Calculated properties

ThGeO [Pmmm, #47] by DFT-r2SCAN => volume per atom 18.6 Å3/atom